Computed values

amorphous In-Ga-Zn oxide (In:Ga:Zn = 3:1:1), In atom (with a share of the trapped electrons; neighbours O at 2.15, 2.18, 2.21, 2.22 and 2.25 Å; nearest metal In at 2.89 Å; 2.55 Å from the defect) at interstitial H (charge -1; as a hydroxyl; nearest metals Zn at 2.3 Å, Zn at 2.5 Å, In at 2.5 Å, In at 2.8 Å and Ga at 3.0 Å) by r²SCAN ΔSCF (remark: not checked against measurements; a learned potential made the glass; metals trap two of the electrons, and in HSE06 such forms are almost never as stable as charge +1; includes a lasting rearrangement of the glass; without the cell's charged background, about 0.2 eV higher per unit of positive charge) -> E_B(In 3d) − ⟨E_B(In 3d, defect-free film)⟩ -0.06 eV